{"compound": "4H-carborundum", "system": "indium substitutional on carbon, 4H structure at 300 K, h site of the C sublattice, defect charge -1, 1 × 10^20 defects per cm³, scattering by free carriers omitted, single-mode RTA", "method": "PBEsol (partly with r2SCAN force constants) + T-matrix and Boltzmann transport", "remark": "the same calculation in r2SCAN missed its lab check on dopants that give free carriers; the defect's scattering is probably a little low; from a small supercell, whose images affect the defect strongly", "phonon frequency (below which 50% of the heat is carried) [THz]": 3.2, "phonon mean free path (below which 50% of the heat is carried) [nm]": 290}
{"compound": "B1 magnesium monoxide", "system": "arsenic substitutional on oxygen, q = -1, defect density 1×10²⁰ cm⁻³, RTA at 300 K, without phonon-carrier scattering", "method": "r2SCAN + T-matrix and Boltzmann transport", "remark": "this method missed its lab check on dopants that give free carriers; the defect's scattering is probably a little low", "phonon frequency (below which 50% of the heat is carried) [THz]": 5.3, "phonon mean free path (below which 50% of the heat is carried) [nm]": 31}
{"compound": "cubic boron monoarsenide", "space_group": "F-43m", "system": "fluorine substitutional on arsenic, neutral, F relaxed off-center, defect concentration 1 × 10²⁰ cm⁻³, 300 K, RTA", "method": "HSE06 (partly with r2SCAN force constants) + T-matrix and Boltzmann transport", "remark": "the same calculation in r2SCAN missed its lab check; from a small supercell, whose images affect the defect strongly", "phonon frequency (below which 50% of the heat is carried) [THz]": 1.7, "phonon mean free path (below which 50% of the heat is carried) [nm]": 760}
{"compound": "β-Ga2O3", "space_group": "C2/m", "system": "Na on Ga's site, octahedral Ga site, charge -2, no free-carrier scattering, 1e20 defects/cm³, 300 K, relaxation-time approximation", "method": "r2SCAN + T-matrix and Boltzmann transport", "remark": "this method missed its lab check on dopants that give free carriers; the defect's scattering is probably a little low", "phonon frequency (below which 50% of the heat is carried) [THz]": 2.1, "phonon mean free path (below which 50% of the heat is carried) [nm]": 84}
{"compound": "sapphire (aluminum(III) oxide)", "system": "arsenic substitutional on aluminum, RTA at 300 K, 1×10²⁰ cm⁻³ defects in the -2 charge state, As displaced from the lattice site on relaxation, without phonon–carrier scattering", "method": "HSE06 (partly with r2SCAN force constants) + T-matrix and Boltzmann transport", "remark": "the same calculation in r2SCAN missed its lab check on dopants that give free carriers; the defect's scattering is probably a little low", "phonon frequency (below which 50% of the heat is carried) [THz]": 3.8, "phonon mean free path (below which 50% of the heat is carried) [nm]": 41}
{"compound": "ZnInGaO4 (IGZO)", "space_group": "R3m", "system": "magnesium interstitial, ordered structure, +2 charge state, defect concentration 1×10²⁰ cm⁻³, 300 K, RTA, electron-phonon scattering neglected", "method": "HSE06 (partly with r2SCAN force constants) + T-matrix and Boltzmann transport", "remark": "the same calculation in r2SCAN missed its lab check on dopants that give free carriers; the defect's scattering is probably a little low; the real, disordered material conducts heat much less well", "phonon frequency (below which 50% of the heat is carried) [THz]": 1.4, "phonon mean free path (below which 50% of the heat is carried) [nm]": 280}
{"compound": "β-Si3N4", "space_group": "P63/m", "system": "interstitial Fe, charge +1, 3 unpaired electrons, no free-carrier scattering, 1e20 defects/cm³, 300 K, relaxation-time approximation", "method": "PBEsol (partly with r2SCAN force constants) + T-matrix and Boltzmann transport", "remark": "the same calculation in r2SCAN missed its lab check on dopants that give free carriers; the defect's scattering is probably a little low; leaves out scattering by the defect's spin or reorientation; this method makes the pure crystal's conductivity far too high", "phonon frequency (below which 50% of the heat is carried) [THz]": 5.5, "phonon mean free path (below which 50% of the heat is carried) [nm]": 120}
{"compound": "BN (boron nitride)", "space_group": "F-43m", "system": "silicon substitutional on nitrogen, charge state +2, 3 unpaired electrons, free-carrier scattering neglected, defect concentration 1 × 10²⁰ cm⁻³, T = 300 K, RTA", "method": "HSE06 (partly with r2SCAN force constants) + T-matrix and Boltzmann transport", "remark": "the same calculation in r2SCAN missed its lab check on dopants that give free carriers; the defect's scattering is probably a little low; leaves out scattering by the defect's spin or reorientation; from a small supercell, whose images affect the defect strongly", "phonon frequency (below which 50% of the heat is carried) [THz]": 6.4, "phonon mean free path (below which 50% of the heat is carried) [nm]": 530}